{"formula": "GeBiTe3", "sg": "R-3, No. 148", "case": "uniaxially strained by +1.5% along [1-100]", "xc": "DD-r2SCANH", "calculated band-gap energy [eV]": 0.8}